[anisotropic Eliashberg theory in r²SCAN] C₃LuW₂ (P6₃/mmc, no. 194): superconducting temperature by anisotropic Eliashberg theory in r2SCAN = 6.5 K
[anisotropic Eliashberg theory in r²SCAN] CuAl3 (P4/mmm): superconducting temperature by anisotropic Eliashberg theory in r2SCAN = 0.0 K
[anisotropic Eliashberg theory in r²SCAN] AsPdSb (P2₁3, no. 198): superconducting temperature by anisotropic Eliashberg theory in r2SCAN = 0.0 K
[anisotropic Eliashberg theory in r²SCAN] InMo₂Ti₂ (I4/mmm, no. 139): superconducting temperature by anisotropic Eliashberg theory in r2SCAN = 0.6 K
[anisotropic Eliashberg theory in r²SCAN] AlDy₂Ir₃ (R-3m, no. 166): superconducting temperature by anisotropic Eliashberg theory in r2SCAN = 0.1 K
[anisotropic Eliashberg theory in r²SCAN] yttrium platinum borocarbide (I4/mmm, no. 139): superconducting temperature by anisotropic Eliashberg theory in r2SCAN = 20.1 K; vs experimental value: superconducting temperature = 10 K (LuNi2B2C type)
[anisotropic Eliashberg theory in r²SCAN] H₂N₆TiZr₆ (R-3m, no. 166): superconducting temperature by anisotropic Eliashberg theory in r2SCAN = 0.1 K
[anisotropic Eliashberg theory in r²SCAN] SnTe₂Zr₅ (I4/mcm, no. 140): superconducting temperature by anisotropic Eliashberg theory in r2SCAN = 8.6 K
[anisotropic Eliashberg theory in r²SCAN] N₂ScZr (P4/mmm, no. 123): superconducting temperature by anisotropic Eliashberg theory in r2SCAN = 5.9 K
[anisotropic Eliashberg theory in r²SCAN] Tb4Sc3Se7 (R-3m): superconducting temperature by anisotropic Eliashberg theory in r2SCAN = 7.3 K
[anisotropic Eliashberg theory in r²SCAN] N₈NbSc₄Zr₃ (I4/mmm, no. 139): superconducting temperature by anisotropic Eliashberg theory in r2SCAN = 3.5 K
[anisotropic Eliashberg theory in r²SCAN] Ir₃Ti₂Zr₃ (P6₃/mcm, no. 193): superconducting temperature by anisotropic Eliashberg theory in r2SCAN = 3.0 K
[anisotropic Eliashberg theory in r²SCAN] C₂Mo₃ (C2/m, no. 12): superconducting temperature by anisotropic Eliashberg theory in r2SCAN = 21.0 K; vs experimental value: C2Mo3 (complex hexagonal, P63/mmc): superconducting temperature = 8 K (transition midpoint)
[anisotropic Eliashberg theory in r²SCAN] C₄Sc₃Tc (Immm, no. 71): superconducting temperature by anisotropic Eliashberg theory in r2SCAN = 1.2 K
[anisotropic Eliashberg theory in r²SCAN] N₂OZr₆ (Pnnm, no. 58): superconducting temperature by anisotropic Eliashberg theory in r2SCAN = 5.0 K
[anisotropic Eliashberg theory in r²SCAN] Cu₄SSe₅ (Pmmn, no. 59): superconducting temperature by anisotropic Eliashberg theory in r2SCAN = 3.2 K
[anisotropic Eliashberg theory in r²SCAN] GaSnSr (P-6m2, no. 187): superconducting temperature by anisotropic Eliashberg theory in r2SCAN = 0.4 K
[anisotropic Eliashberg theory in r²SCAN] Ba3Ga2Ge4 (P31m): superconducting temperature by anisotropic Eliashberg theory in r2SCAN = 6.1 K
[anisotropic Eliashberg theory in r²SCAN] Ni₂P₂Sr (I4/mmm, no. 139): superconducting temperature by anisotropic Eliashberg theory in r2SCAN = 3.0 K; vs experimental value: Ni2P2Sr (phase not stated): superconducting temperature = 1.4 K (single crystal)
[anisotropic Eliashberg theory in r²SCAN] Nb₈Zr (R-3, no. 148): superconducting temperature by anisotropic Eliashberg theory in r2SCAN = 21.0 K
[anisotropic Eliashberg theory in r²SCAN] GeMgPt (Pnma, no. 62): superconducting temperature by anisotropic Eliashberg theory in r2SCAN = 0.8 K
[anisotropic Eliashberg theory in r²SCAN] AsCdPd (I4/mmm, no. 139): superconducting temperature by anisotropic Eliashberg theory in r2SCAN = 0.0 K
[anisotropic Eliashberg theory in r²SCAN] TaPdPt2 (I4/mmm): superconducting temperature by anisotropic Eliashberg theory in r2SCAN = 0.0 K
[anisotropic Eliashberg theory in r²SCAN] holmium dodecaboride (Fm-3m, no. 225): superconducting temperature by anisotropic Eliashberg theory in r2SCAN = 0.0 K
[anisotropic Eliashberg theory in r²SCAN] Be₂C₅V₄ (P-3m1, no. 164): superconducting temperature by anisotropic Eliashberg theory in r2SCAN = 3.9 K
[anisotropic Eliashberg theory in r²SCAN] Cu₅HgSe₄Sn₂Te₄ (P-42m, no. 111): superconducting temperature by anisotropic Eliashberg theory in r2SCAN = 0.0 K
[anisotropic Eliashberg theory in r²SCAN] ScTi3Mo2C6 (R-3m): superconducting temperature by anisotropic Eliashberg theory in r2SCAN = 29.4 K
[anisotropic Eliashberg theory in r²SCAN] Mg2Cu3Ge (R-3m): superconducting temperature by anisotropic Eliashberg theory in r2SCAN = 0.0 K
[anisotropic Eliashberg theory in r²SCAN] CN₆Ti₈ (Fm-3m, no. 225): superconducting temperature by anisotropic Eliashberg theory in r2SCAN = 3.6 K
[anisotropic Eliashberg theory in r²SCAN] LiPd2Be15 (P-6m2): superconducting temperature by anisotropic Eliashberg theory in r2SCAN = 0.1 K
[anisotropic Eliashberg theory in r²SCAN] TbRe4Ge2 (Cmmm): superconducting temperature by anisotropic Eliashberg theory in r2SCAN = 6.6 K
[anisotropic Eliashberg theory in r²SCAN] CuBe3Al2 (P63/mmc): superconducting temperature by anisotropic Eliashberg theory in r2SCAN = 0.6 K